Simulation summary

According to PBEsol ΔSCF on r2SCAN+rVV10 geometries, an F atom (bonded to Si, and to Hf of the surface; one of 3 alike) of intact adsorbed SiF4 on HfO2 (amorphous, 6.7 surface F per nm²) (adsorbed at a surface density of 0.84 × 10¹⁴ per cm²) (remark: its lab check passed, but had no case like this; one small patch, and a learned potential made the glass; the surface is metastable, as it has a lower form; a bond of the surface opens) has a core-level F 1s binding energy (from the vacuum level of the adsorbate-free surface, calibrated to one measured line) of 691.80 eV.